FE o-phase HfO2 (Pca2_1) containing substitutional Y (12.5% of cations, filling adjacent bc cation planes in turn) and compensating O vacancies (3.12% of O sites), stress-free, Hf28Y4O62 cell, single domain, axis 1 the long one and 3 along the polarization as counted from fluorite / DFT (r2SCAN) (remark: not checked against measurements) / piezoelectric strain constant d33: -1.6 pm/V / piezoelectric strain constant d31: -0.5 pm/V / piezoelectric strain constant d32: -2.5 pm/V / piezoelectric strain constant d15: -0.9 pm/V / piezoelectric strain constant d24: 9.7 pm/V / clamped-film piezoelectric coefficient d33,f along c: -2.55 pm/V
C2H2* on the Si-terminated hexagonal MoSi2(10-11) surface / rev-vdW-DF2 / shortest interfacial C–Si bond, adsorbate C to surface Si: 1.84 angstrom / shortest interfacial C–Mo bond, adsorbate C to surface Mo: 2.35 angstrom / internal C-H bond length of the adsorbate: 1.10 angstrom / C–C bond distance in the adsorbate: 1.40 angstrom
Cl on O's site in amorphous Ga-Zn oxide (Ga:Zn = 1:5), at an O site originally bonded to Zn at 1.90 Å, Zn at 1.95 Å, Zn at 1.99 Å, Zn at 2.06 Å / hybrid DFT (HSE06) (remark: a learned potential made the glass; not checked against measurements; one site in one model) / reaction energy Er for occupying the vacant O site from ½Cl2 (charge state going from 0 to +1, electron chemical potential at the CBM, negative if downhill): -1.89 eV / reaction energy Er for occupying the vacant O site from ½Cl2 (charge state going from +2 to +1, electron chemical potential at the CBM, negative if downhill): -2.51 eV
SrCu2As2 (I4/mmm), r2SCAN structure / HSE06 + Boltzmann transport with a constant mean free path (remark: the same calculation in r2SCAN missed its lab check) / normal Hall coefficient at 295 K (low field along a, negative for n-type conduction): 8.97 ×10⁻¹⁰ m³/C / low-field ordinary Hall coefficient RH at 295 K for B ∥ c: -1.43 ×10⁻¹⁰ m³/C / direction-averaged ordinary low-field Hall coefficient RH at 295 K (negative for electrons): 5.51 ×10⁻¹⁰ m³/C
borosilicate glass with an atomic ratio B:Si = 4:15 (modeled as Si30B8O72), one H2 molecule, at one cell's bottleneck, in a ring of 7 Si, 3 B and 10 O atoms, centred 2.49 Å from the nearest atom of the undisturbed glass, closest contact H to O 2.40 Å / transition-state theory on r²SCAN+rVV10 (remark: not checked against measurements; the glass is a bond-switching model; one of the path's saddles is unconfirmed, so the barrier may be too low; uncertain by an order of magnitude or more; a real film may be far more permeable) / base-10 logarithm of the gas permeability of that cell in mol/(m·s·Pa) at 25 °C in the dilute limit: -14.9 / base-10 logarithm of the gas permeability of that cell in mol/(m·s·Pa) at 200 °C in the dilute limit: -13.9 / base-10 logarithm of the gas permeability of that cell in mol/(m·s·Pa) at 400 °C in the dilute limit: -13.4 / base-10 logarithm of the gas permeability of that cell in mol/(m·s·Pa) at 900 °C in the dilute limit: -12.7
gaseous HOF⁺, doublet, cation of: hypofluorous acid / ωB97X-D3(BJ) / harmonic frequency ω_1 (of 3 modes, lowest first): 1285 cm⁻¹ / harmonic frequency ω_2 (of 3 modes, lowest first): 1436 cm⁻¹ / harmonic frequency ω_3 (of 3 modes, lowest first): 3251 cm⁻¹
an N vacancy near the interface of Si3N4 on the polar faces of GaN, 5.3 Å into the amorphous Si3N4 from interface 2, the N face, (000-1), of GaN against Si3N4, total charge +2, reaction: H in the N vacancy → the vacancy + H on a nearby anion / hybrid DFT (HSE06) (remark: one path at one site in one model; not checked against measurements) / reaction energy ΔEr (EFS − EIS): 0.37 eV
Si dangling bond bonded to two C atoms and one N atom near the interface between nitrided SiO2 and 4H-SiC(11-20), 0.6 Å into the 4H-SiC from interface 1, total charge 0, reaction: Si-H + H′2 → Si-H′ + HH′ / HSE06 + transition-state theory with a kT/h prefactor (remark: one path at one site in one model; an end point may not be fully relaxed; this method missed its lab check) / log10 of the backward rate constant in s⁻¹, including ZPE correction, at 125 °C: -9.0 / log10 of the backward rate constant in s⁻¹, including ZPE correction, at 400 °C: 0.2
the reaction MoH2(Cp)* → MoH2* + (Cp)* on Mo(110) / harmonic transition-state theory on rev-vdW-DF2 (remark: this method missed its lab check on barriers) / log10 of the forward rate constant in s⁻¹ at 200 °C: 9.7 / log10 of the forward rate constant in s⁻¹ at 300 °C: 10.2 / log10 of the forward rate constant in s⁻¹ at 400 °C: 10.6 / log10(k_rev/s⁻¹) at 300 °C, per site at unit coverages: 10.1
zinc-blende GaP (F-43m), Ga self-interstitial, charge 0, spin 1/2, about Cs symmetry, nucleus: P with 4 Ga at 2.33 to 2.36 Å, 5.16 Å from the atom with the most spin / PBEsol on HSE06 geometries (remark: this charge is never the stable one; the state is in doubt) / spin-up minus spin-down electron count in the atom's Voronoi cell: 0.013 electrons
rhombohedral LaAlO3 (R-3c), vacancy of Al next to a vacancy of O, charge -1 / DFT (r2SCAN) (remark: such values missed their lab check) / initial-state O 1s core-level binding energy shift relative to the pristine crystal, averaged over 3 atoms at 2.2 Å from the defect center (lower value of 2 inequivalent site types at that distance): -0.76 eV / initial-state ΔEB(O 1s) w.r.t. perfect crystal (one atom at r = 2.2 Å from defect center, higher-valued of 2 site types at this r): -0.70 eV / initial-state O 1s core-level binding energy shift relative to the pristine crystal for an atom 3.0 Å from the defect center: -0.71 eV / initial-state O 1s core-level binding energy shift relative to the pristine crystal, averaged over 2 atoms at 3.2 Å from the defect center (lower value of 2 inequivalent site types at that distance): 0.23 eV / initial-state ΔEB(O 1s) w.r.t. perfect crystal (one atom at r = 3.2 Å from defect center, higher-valued of 2 site types at this r): 0.31 eV / initial-state O 1s core-level binding energy shift relative to the pristine crystal for an atom 3.3 Å from the defect center: 0.29 eV
antipolar Pbca-HfO2 with 18.8% of the host cations replaced by titanium, stress-free, one quasi-random Hf26Ti6O64 cell / DFT (PBEsol) (remark: not checked against measurements) / relative energy with respect to the ferroelectric Pca2_1 phase: -9.1 meV per formula unit